{"compound": "amorphous In-Ga oxide (In:Ga = 1:2)", "system": "Ga atom (neighbours O at 1.80, 1.83 and 1.85 Å; H at 1.70 Å; nearest metal Ga at 3.03 Å; 1.7 Å from the defect) at an O vacancy holding one H (charge +1; as H on metal; the missing O was bonded to 1 In and 3 Ga; nearest metals Ga at 1.9 Å, Ga at 1.9 Å, Ga at 2.4 Å, In at 2.7 Å and Ga at 3.2 Å)", "method": "LAK ΔSCF on r2SCAN geometries", "remark": "not checked against measurements; a learned potential made the glass; without the cell's charged background, about 0.2 eV higher per unit of positive charge", "core-level Ga 2p binding-energy shift (relative to its element's mean in the defect-free film) [eV]": -0.04}
{"compound": "OH-covered amorphous InGaZnO4 (6.9 nm⁻²)", "system": "etch step *Zn + *OH + HF(g) → *Zn-F + H2O(g) (HF turning OH into H2O, with its F going to Zn), 1.16 nm² supercell", "method": "HSE06-D3(BJ)//r2SCAN+rVV10", "remark": "not checked against measurements; one patch of a glass that a learned potential made; the surface is metastable, as it has a lower form", "adsorption energy before reaction (negative if bound) [eV]": -0.94, "reaction energy (from the separated reactants to the separated products) [eV]": 0.25, "reaction energy (from the separated reactants to the separated products, at the best site found) [eV]": -0.28, "reaction energy (from the separated reactants to the adsorbed products, before desorption) [eV]": -1.20}
{"compound": "bare Rh(111)", "system": "C atom (in CH3; bonded to 3 H, and to 3 Rh of the surface; one of 2 alike) of the adsorbed product of the step AlMe2* → AlMe* + Me* (earlier: AlMe3 monomer dissociates at its bond to Me), coverage 1.01 per nm²", "method": "r2SCAN ΔSCF on r2SCAN+rVV10 geometries", "remark": "not checked against measurements; the product may have lower forms", "core-level C 1s binding-energy shift (relative to C bonded to 3 H and Al in gaseous AlMe3, after adding the adsorbate-free surface's work function) [eV]": -0.28, "initial-state part of the C 1s shift (relative to C bonded to 3 H and Al in gaseous AlMe3, after adding the adsorbate-free surface's work function) [eV]": 3.11, "final-state (screening) part of the C 1s shift (relative to C bonded to 3 H and Al in gaseous AlMe3, after adding the adsorbate-free surface's work function) [eV]": -3.39}
{"compound": "monoclinic P21/c HfO2 co-doped with Ba (3.12%) and W (3.12%) on the cation sublattice", "system": "no applied stress, one SQS realization with cell contents Hf30BaWO64", "method": "r2SCAN+rVV10", "monoclinic angle [degrees]": 98.8, "volume per cation site [Å³]": 34.52}
{"compound": "Si2N2O", "space_group": "Cmc21", "system": "vanadium (V, which isn't a vacancy) on Si's site, charge 0, spin 1/2, about C1 symmetry, nucleus: Si with 1 O at 1.62 Å and 3 N at 1.71 to 1.73 Å, 3.16 Å from the atom with the most spin", "method": "r2SCAN on HSE06 geometries", "net spin on the atom (in its Voronoi cell) [electrons]": 0.007}
{"compound": "hexagonal lanthanum oxide", "system": "substitutional C on the O site, μ_tot(q = +1) = 1 μB, μ_tot(q = 0) = 2 μB, q = 0 in a metastable atomic configuration", "method": "HISS + one-dimensional multiphonon theory with HSE06 coupling", "remark": "one charge is never the lowest (negative U); from an extrapolated curve; near or past the s-wave limit, so it only shows fast capture; such values missed their lab check badly, and real capture can be far faster", "direct multiphonon capture cross-section at 300 K (electron capture at charge +1) [cm²]": 3.8e-14}
{"compound": "RuCl2(CO)3 adsorbed on Cl-precovered Ru(0001) with 3.9 Cl atoms per nm²", "system": "supercell area of 1.02 nm²", "method": "RPBE//rev-vdW-DF2", "remark": "the same calculation in rev-vdW-DF2 missed its lab check on clean surfaces; the layer rearranges into a higher form than its reference, and a lower one may exist", "adsorption energy (negative if bound) [eV]": -1.62}
{"compound": "Si0.5Ge0.5(100)-(2×1), with one Cl on each dimer atom", "system": "O atom (bonded to O, and to Si of the surface; O-O 1.51 Å, O-surface Si 1.66 Å) of intact adsorbed O2, coverage 0.82 per nm²", "method": "HSE06 ΔSCF on r2SCAN+rVV10 geometries", "remark": "not checked against measurements; one random arrangement of the alloy; at best metastable, as a reacted form is lower; a bond of the surface opens; less sure, as electrons probably drifted into a level that the hole pulls down", "core-level O 1s binding-energy shift (relative to O bonded to 2 H in gaseous H2O) [eV]": -2.02}
{"compound": "hexagonal gallium nitride", "system": "Ca-Sc pair (Ca_Ga–Sc_Ga), charge +1, spin 1, about Cs symmetry, nucleus: Ca with 5 N at 2.20 to 2.92 Å, part of the defect, 2.25 Å from the atom with the most spin", "method": "HSE06 hybrid DFT", "remark": "the isotropic part lacks core polarization", "principal ⁴³Ca hyperfine value (smallest in size) [MHz]": -12.8, "principal ⁴³Ca hyperfine value (middle in size) [MHz]": -18.9, "principal ⁴³Ca hyperfine value (largest in size) [MHz]": -25.0}
{"compound": "amorphous-phase SnO2", "system": "reaction Sn-O + NH3 → Sn-NH2 + H-O of one molecule with one Sn-O bond, single reaction site picked for a low TS: breaking bond 2.01 Å, first shell of attacked Sn 6 O, first shell of leaving O 3 Sn, angles to the bond at leaving atom 132° and 138°", "method": "r2SCAN+rVV10", "remark": "a learned potential made the glass; other bonds change too", "zero-point correction to the energy of the molecule beside the bond before it reacts (relative to the free gas and the empty glass) [eV]": 0.15}
{"compound": "clean Cu2O(111) surface", "system": "surface O atom (bonded to Cu, and to C and Al of the adsorbate; 1.2 Å above the adsorbate-free surface's top heavy atom) beside reacted AlEt3 (split into C4H10Al (on Cu and O) and C2H5O (with O from the slab, with no bond to the surface)), coverage 0.81 × 10¹⁴ cm⁻²", "method": "r2SCAN+rVV10", "remark": "another termination may be more stable; the surface is metastable, as it has a lower form; other products may be lower", "bond length O-Cu [Å]": 1.89, "bond length O-C (to the adsorbate) [Å]": 1.44, "bond length O-Al (to the adsorbate) [Å]": 1.83}
{"compound": "hydroxylated anatase TiO2(001) surface with a terminal OH density of 4.7 nm⁻²", "system": "reaction O-H* + O-Ti(OH)3* → (O)2Ti(OH)2* + H2O (condensation; following O-H* + TiCl4 → O-TiCl3* + HCl and then O-TiCl3* + H2O → O-TiCl2(OH)* + HCl and then O-TiCl2(OH)* + H2O → O-TiCl(OH)2* + HCl and then O-TiCl(OH)2* + H2O → O-Ti(OH)3* + HCl; the grafted Ti is bonded to two O of the surface), 1.28 nm² supercell", "method": "HSE06-D3(BJ)//r2SCAN+rVV10", "remark": "not checked against measurements", "activation barrier [eV]": 0.47, "reverse barrier (from the adsorbed products) [eV]": 0.11}